gas-phase dissociative electron attachment e⁻ + CF3C≡CF → CF3 + C2F⁻, parent molecule: tetrafluoropropyne / r²SCAN-D4//ωB97X-D3(BJ) (remark: not checked against measurements) / thermodynamic threshold (T = 0 K): 2.07 eV
MoONCl* → MoOCl* + N* on the Mo/N-terminated β-Mo2N(001) surface / r²SCAN+rVV10//rev-vdW-DF2 (remark: the same calculation in rev-vdW-DF2 missed its lab check) / transition-state energy relative to the adsorbed reactant: 1.25 eV
clean Pt(111) surface, reaction RuCpEt(CO)2 → C9H9O2Ru* + H* (by C-H scission; RuCpEt(CO)2 = dicarbonyl(cyclopentadienyl)(ethyl)ruthenium), 1.07 nm² supercell, gas pressure 10 Pa / transition-state theory on rev-vdW-DF2//r²SCAN+rVV10 (remark: this method missed its lab check on sticking probabilities; assumes that the H is carried off; its electronic state is in doubt; with estimated vibrations) / log10 of the site-normalized net reaction rate in s⁻¹ at 150 °C, with competing channels neglected: 4.2 / log10 of the site-normalized net reaction rate in s⁻¹ at 250 °C, with competing channels neglected: 4.2 / log10 of the site-normalized net reaction rate in s⁻¹ at 350 °C, with competing channels neglected: 4.1 / log10 of the site-normalized net reaction rate in s⁻¹ at 450 °C, with competing channels neglected: 4.1
gas-phase protolysis Al(CH3CH(CH3)O)(CH3)2 + N2H4 → Al(NH2NH)(CH3)2 + CH3CH(CH3)OH / CCSD(T)//ωB97X-D3(BJ) / ΔHr(T = 298 K): 43.4 kJ mol⁻¹
SiH3O⁻ formation via the gas-phase ion-pair process Si(OSiH3) + e → SiH3O⁻ + Si⁺ + e / CCSD(T)//ωB97X-D3(BJ) (remark: not checked against measurements) / thermodynamic threshold (T = 0 K): 10.08 eV
amorphous Al2O3, one H2 molecule, at one cell's bottleneck, in a ring of 5 Al and 5 O atoms, centred 1.77 Å from the nearest atom of the undisturbed glass, closest contact H to O 1.76 Å, at the transition state / r²SCAN+rVV10 (remark: a learned potential made the glass) / molecular Bader charge: -0.08 e / molecular bond length: 0.761 Å / maximum atomic displacement of the glass: 0.29 Å / strain energy stored in the glass: 0.38 eV
amorphous InGaZnO_x (In/Ga/Zn molar ratio 1/1/4), In atom (with a share of the trapped electrons; neighbours O at 2.08, 2.15, 2.24, 2.41 and 2.48 Å; nearest metal Ga at 2.58 Å; 1.77 Å from the defect) at an O vacancy holding one H (charge -1; as H on metal; the missing O was bonded to 1 In and 3 Zn; nearest metals Ga at 1.5 Å, In at 1.8 Å, Zn at 2.5 Å, Zn at 2.6 Å and Zn at 3.3 Å) / HSE06 on r²SCAN geometries (remark: such values missed their lab check, which had only other elements; a learned potential made the glass; metals trap two of the electrons, and in HSE06 such forms are almost never as stable as charge +1) / ¹¹⁵In quadrupolar coupling constant C_Q: 353 MHz / quadrupolar asymmetry parameter ηQ: 0.85
C–O bond scission of adsorbed CO to C* and O* on Ir(111) / harmonic transition-state theory on optB88-vdW//rev-vdW-DF2 (remark: the same calculation in rev-vdW-DF2 missed its lab check on barriers) / log10 of the forward rate coefficient in s⁻¹ at 200 °C: -21.7 / log10 of the forward rate coefficient in s⁻¹ at 300 °C: -15.8 / log10 of the forward rate coefficient in s⁻¹ at 400 °C: -11.7 / log10 of the reverse rate constant in s⁻¹ at 300 °C, per site at unit coverages: -3.0 / log10 of the fraction of gas-phase collisions with the surface that lead to reaction at 300 °C: -13.5
H segregant at the Σ11 (113)[1-10] STGB in fcc Cu, one segregated atom for every 0.85 nm² of boundary / r2SCAN meta-GGA (remark: only its sign was checked against measurements) / Rice-Wang ΔW_sep per solute, no solute migration to a better surface site after cleavage (< 0 embrittling): -0.67 eV / change in work of separation per unit area (solute left in its as-cleaved position): -0.13 J m-2
hydroxylated (-111) face of monoclinic-phase HfO2 bearing 2.3 terminal and 2.3 bridging OH groups per square nanometer, C atom (in C9H17HfN2O3; bonded to H, 2 C and Hf; C-C 1.38 to 1.42 Å, C-Hf 2.52 Å) of the adsorbed product of the step O-Hf(C5H5)(NMe2)2* + O3 → O-Hf(NMe2)2(C5H5O3)* (earlier: HfCp(NMe2)3 binds at O-H and loses NMe2 as HNMe2), surface coverage 0.76 nm⁻² / r²SCAN on r²SCAN+rVV10 geometries (remark: the product may have lower forms) / ground-state QTAIM charge of C: -0.28 e / Bader atomic charge q(C) in the core-hole final state, hole charge counted: -1.26 e / increase in the adsorbate's Bader electron population with the core hole (an overestimate of the charge transfer): 0.19
amorphous InGaZnO_x (In/Ga/Zn molar ratio 4/2/3), O atom (bonded to 2 In and 1 Ga at 1.83 to 2.14 Å), undefected host, quenched structure no. 5 / LAK on r²SCAN geometries (remark: such values missed their lab check; a learned potential made the glass) / ¹⁷O quadrupolar coupling constant C_Q: 3.52 MHz
vacant O site near the interface of the HfO2/SiO2 stack on the (001) face of Si, 1.1 Å into the amorphous SiO2 from interface 1, the upper (001) face of Si against SiO2, total charge 0, reaction: Si-Si + HF → Si-F + H-Si / r²SCAN+rVV10 (remark: one path at one site in one model; may include a change elsewhere in the stack; not checked against measurements) / energy of the initial state with respect to the neutral site plus free HF: -0.46 eV / transition-state energy relative to the isolated neutral site and gas-phase HF: 0.42 eV / energy of the reaction-path end point relative to the neutral site and HF at infinite separation: -2.95 eV